one-shot HSE06 on r2SCAN+rVV10 orbitals and geometries run on vacuum-separated HfO2 (100) slab containing 7 cation planes and constructed from the non-centrosymmetric orthorhombic structure (space group Pca2_1), polar c axis, bare surfaces (remark: not checked against measurements; the k-mesh can miss a band edge) finished: VBM depth below the mean vacuum level of the two faces = 8.45 eV, EA (average of both surfaces) = 2.91 eV, theoretical energy band gap (counting any surface states) = 5.53 eV
r2SCAN+rVV10 run on free-standing Hf0.5Zr0.5O2 slab (parent phase: antipolar orthorhombic Pbca, orientation: (100), cation layers: 6), +3% equibiaxial strain, adsorbate-free, plane-by-plane Hf/Zr alternation, hkl relative to a 10.0 × 5.2 × 5.1 Å cell (remark: the same calculation in HSE06 missed its lab check; the k-mesh can miss a band edge) finished: mean bulk-based ionization potential (IP) of the top and bottom surfaces = 7.97 eV
r2SCAN+rVV10 run on vacuum-separated ZrO2 (111) slab containing 10 cation planes and constructed from the non-centrosymmetric orthorhombic structure (space group Pca2_1), polar c axis, F⁻ adsorption on the positive face and F-for-O substitution on the negative face, 1 of each per 46 Å² surface cell (remark: the same calculation in HSE06 missed its lab check; the k-mesh can miss a band edge) finished: ionisation energy from the bulk band edge (polarisation's positive face) = 7.48 eV, bulk-referenced ionization potential of the negatively polarized surface = 7.06 eV